Formula; Space group; Theory; σ_abs/V for a small spherical nanoparticle in water at λ = 400–700 nm [μm²/μm³]; σ_abs/V for a small spherical nanoparticle in water at λ = 700–1350 nm [μm²/μm³]
Ni9InSb2; P4/mmm, tetragonal; r2SCAN; 21; 3.0
BaRhIrGa2; P4/nmm, tetragonal; r2SCAN; 16; 4.9